Calculated properties

r2SCAN ΔSCF on r2SCAN+rVV10 geometries run on fluorinated β-Ga2O3(010), with 2.9 terminal F and 8.7 bridging F per nm², surface Ga atom (bonded to 3 F and 3 O; 1.5 Å below the adsorbate-free surface's top heavy atom) beside reacted SiMe3Cl (split into C3H9Si (on F) and Cl (on Ga)), coverage 0.73 per nm² (remark: its lab check passed, but had no case like this; the surface is metastable, as it has a lower form; its calibration, in a metal, may not carry over; other products may be lower) finished: core-level Ga 2p3/2 binding energy (from the vacuum level of the adsorbate-free surface, calibrated to one measured line) = 1124.48 eV